SiMe3Cl adsorbed on bare Ru(0001), coverage 0.99 per nm², intact | r2SCAN+rVV10 (remark: at best metastable, as a reacted form is lower in r2SCAN+rVV10) | q_ads (Bader, net): 0.01 e | ΔΦ: -1.32 eV
SiH3SiH2 on Mo(110) | rev-vdW-DF2 | total net Bader charge summed over the adsorbate atoms: -0.47 e | ΔΦ_ads at an area of 1.12 nm² per adsorbate: -0.17 eV | upper end of the adsorbate's harmonic vibrational spectrum: 2168 cm-1
H2Se adsorbed on α-quartz SiO2(0001) with 9.7 × 10¹⁴ geminal silanols per cm², adsorbed as the whole molecule, 0.70 per square nanometre | r2SCAN+rVV10 | q_ads (Bader, net): 0.03 e | vacuum-level change caused by the adsorbate: -0.06 eV